DFT results

bare p(2×2)-reconstructed Si(100) with tilted dimers, reaction SiH2(NHtBu)2 → SiH2(NHtBu)* + NHtBu* (dissociative adsorption), cell area 1.18 nm²
functional: RPBE//r²SCAN+rVV10
remark: not checked against measurements
reactant adsorption energy (negative if bound): 0.40 eV
ΔE_rxn (separated reactants → product): -0.97 eV
reaction energy from separated reactants to product at the most stable site found: -1.01 eV

α-cristobalite SiO2(101) with 4.9 single silanols per nm², reaction O-H* + Ni(dmamp)2 → O-Ni(dmamp)* + Hdmamp (first ligand exchange; dmamp = 1-dimethylamino-2-methyl-2-propoxo), 1.63 nm² cell
functional: rev-vdW-DF2//r²SCAN+rVV10
remark: not checked against measurements
adsorption energy before reaction (negative if bound): -1.65 eV
energy of the separated products relative to the separated reactants: 0.38 eV
ΔE_rxn from the separated reactants to the adsorbed products, prior to desorption: -0.58 eV
E_des (product): 0.95 eV

(2×1)-reconstructed Ge(100) surface with each dimer atom capped by a single H, etch step (*Ge)2(*GeH)Ge(CH3) + H2O(g) → (*Ge)2Ge(CH3)(OH) + *GeH2 (H2O breaking the Ge-Ge dimer bond), cell area 1.28 nm²
functional: rev-vdW-DF2//r²SCAN+rVV10
remark: not checked against measurements
reactant adsorption energy (negative if bound): -0.20 eV
reaction energy ΔEr (product relative to isolated reactants): 0.14 eV